DFT results

## GdFe₃B₂ [P6/mmm]
r2SCAN results
modulus of rigidity: 79 GPa
Young's modulus: 205 GPa

## SrCa₂BiN₃ [P2₁/m]
r2SCAN results
crystal density: 4.64 g cm⁻³
E_compound − E_competing phases: 36 meV/atom
E_coh: 4.06 eV per atom
DOS at E_F: 0.25 per eV per atom